Computed values

compound & method & remark & result \\
\hline
orthorhombic TiSi (210)/monoclinic Ni$_3$Sn$_4$ (100) interface & r2SCAN+rVV10 & - & W$_{sep}$ 2.61 J/m²; ΔΦ (film relative to the substrate) 0.11 eV \\
hexagonal Ta$_5$N$_6$ (0001)/monoclinic La$_2$Si$_2$O$_7$ (001) interface & r2SCAN+rVV10 & this method failed a lab check: work of separation & W$_{sep}$ 1.83 J/m² \\
β′-TaRu (101)/tetragonal NbP (001) interface & r2SCAN+rVV10 & the work of separation and contact potential missed their lab checks & W$_{sep}$ 3.34 J/m²; minimum interfacial distance 2.35 Å; ΔΦ (film relative to the substrate) 0.12 eV \\
hexagonal MoSe$_2$ (0001)/orthorhombic InPO$_4$ (001) interface & r2SCAN+rVV10 & - & W$_{sep}$ 0.36 J/m²; interface dipole Δ -1.20 eV \\
hexagonal Pd$_2$Si (10$\bar{1}$0)/monoclinic TaSe$_3$ (10$\bar{2}$) interface & r2SCAN+rVV10 & - & W$_{sep}$ 0.61 J/m²; minimum interfacial distance 2.35 Å; ΔΦ (film relative to the substrate) -0.69 eV \\
tetragonal NbAs (001)/cubic YPd$_3$ (110) interface & r2SCAN+rVV10 & the work of separation and contact potential missed their lab checks & W$_{sep}$ 2.32 J/m²; ΔΦ (film relative to the substrate) -0.01 eV \\
Nb (110) on an orthorhombic perovskite-type NaTaO$_3$ (010) substrate & r2SCAN+rVV10 & this method failed a lab check: a work of adhesion's change between two substrates & W$_{sep}$ 1.07 J/m²; work of adhesion W$_{ad}$ (at most 2γ_metal) 1.07 J/m²; Young's contact angle 125 ° \\
cubic Cu$_3$NbSe$_4$ (100)/cubic Si (100) interface & r2SCAN+rVV10 & - & W$_{sep}$ 0.63 J/m²; interface dipole Δ 0.20 eV \\
C15 YPt$_2$ (110)/cuprite Cu$_2$O (110) interface & r2SCAN+rVV10 & this method failed a lab check: work of separation & W$_{sep}$ 3.33 J/m² \\
cubic PdCu$_3$ (100)/cubic ZnGa$_2$O$_4$ (100) interface & r2SCAN+rVV10 & this method failed a lab check: work of separation & W$_{sep}$ 1.47 J/m² \\
tetragonal NbP (001)/C15 YRh$_2$ (100) interface & r2SCAN+rVV10 & the work of separation and contact potential missed their lab checks & W$_{sep}$ 3.28 J/m²; ΔΦ (film relative to the substrate) 0.25 eV \\
hexagonal VB$_2$ (10$\bar{1}$2)/hexagonal Pd$_2$Si (10$\bar{1}$0) interface & r2SCAN+rVV10 & - & W$_{sep}$ 3.49 J/m²; minimum interfacial distance 2.19 Å; ΔΦ (film relative to the substrate) -0.81 eV \\
fcc Al (111)/hexagonal CuS (0001) interface & r2SCAN+rVV10 & - & W$_{sep}$ 1.37 J/m²; minimum interfacial distance 2.45 Å; ΔΦ (film relative to the substrate) -1.48 eV \\
cubic GaSb (100)/tetragonal InGaAs$_2$ (001) [zincblende (100)] interface, fit 4 & r2SCAN+rVV10 & - & W$_{sep}$ 1.92 J/m² \\
tetragonal YSi$_2$ (001)/tetragonal NbAs (001) interface & r2SCAN+rVV10 & the work of separation and contact potential missed their lab checks & W$_{sep}$ 1.74 J/m²; ΔΦ (film relative to the substrate) 0.09 eV \\
P-4m2 AlInAs2(100) [zincblende (110)] on P3121 GeO2(10-11) & r2SCAN+rVV10 & - & W$_{sep}$ 1.18 J/m²; interface dipole Δ -0.39 eV \\